Calculated properties

At the PBEsol+U level, BaOSeZn in P6_3mc, #186 (with the lattice vectors of BaZnOS) shows a mean electronic dielectric constant ε∞ of 5.463, a direction-averaged n(0) of 2.337 and a Δn (ne − no) of -0.264.
According to PET-OMat-S+D3(BJ) (machine-learned potential), ordered TlGaSe1.5Te0.5 in R3m, #160 (+0.8% equibiaxial strain in (0001)) (remark: without LO-TO splitting) has a highest-frequency Γ mode without LO–TO splitting of 272 cm^-1.
At the r2SCAN+D3(BJ) level, ordered Hf0.5Ti0.5Se2 in P2/m, #10 (+1% equibiaxial strain in (100)) shows a theoretical lowest direct band-gap energy E_dir of 0.287 eV.
At the r2SCAN+rVV10 level, aluminum monosulfide in P6_3/mmc, #194 shows a volume of 21.8 A^3/atom.